| Formula | Symmetry | Method | Remark | Formation energy from the elements [eV per atom] |
|---|---|---|---|---|
| Sr2AgP | R-3m | DFT (r2SCAN) | - | -0.8 |
| CsAgS | P4/nmm | DFT (PBEsol) | - | -0.6 |
| NaSr2SbO | P4/mmm | vdW-DF-C09 | - | -1.8 |
| cubic double perovskite Sr<sub>2</sub>AlTaO<sub>6</sub> | - | DFT (PBEsol) | - | -3.2 |
| BaAuIn<sub>2</sub>Ge | I4mm | rev-vdW-DF2 | doubtful: it includes the strain energy of another functional's geometry | -0.5 |
| SrLaPt<sub>2</sub>Zn<sub>2</sub> | P-3m1 | hybrid DFT (HSE06) | - | -0.9 |
| TaNi<sub>2</sub>P<sub>2</sub> | P-3m1 | DFT (PBEsol) | - | -0.7 |
| Nb<sub>2</sub>Cr<sub>3</sub>Co | R-3m | MACE-MPA-0 (machine-learned potential) | - | -0.1 |
| Y4GaAs5 | Imm2 | optB88-vdW | doubtful: it includes the strain energy of another functional's geometry | -0.9 |
| Mg2InN | R-3m | r²SCAN+SOC | - | -0.6 |
| Pb<sub>5</sub>GeSe<sub>6</sub> | C2/m | mBEEF | doubtful: it includes the strain energy of another functional's geometry | -0.4 |
| Rb2AuCl | R-3m | SevenNet-l3i5 (machine-learned potential) | - | -1.1 |